First-principles data

r2SCAN+rVV10 gives a single Ag adatom on Cu(100) under 1.5% of biaxial compression a minimum adatom–Cu distance at the TS of the lowest-barrier hop of 2.47 Å, a vertical distance above the clean surface's outermost atom at the saddle of the minimum-barrier hop of 2.07 Å, a Bader charge at the saddle point of the lowest-barrier hop of -0.01 e and an absolute Hirshfeld spin moment of the adatom at the saddle point of the easiest hop of 0.00 μB.